crystal & symmetry & system & theory & result \\
\hline
BaSr2Cl6 & P-6, #174 & -1.5% (0001) biaxial strain & PBEsol & E_strain 2.898 meV/atom; mean in-plane normal stress in the tension-positive convention -1.169 GPa \\
YScN2 & P4/mmm, #123 & -3% [100] uniaxial strain & PBE & E_strain 12.52 meV/atom; longitudinal stress in uniaxial tension (+) or compression (−) -10.24 GPa \\
MgZn5O6 & P31m, #157 & -1.5% (0001) biaxial strain & SevenNet-l3i5+D3(BJ) (machine-learned potential) & E_strain 3.479 meV/atom; mean in-plane normal stress in the tension-positive convention -3.105 GPa \\
Tl2SiF6 & Fm-3m, #225 & -2% (111) biaxial strain & rev-vdW-DF2 & E_strain 1.700 meV/atom; mean in-plane normal stress in the tension-positive convention -0.837 GPa \\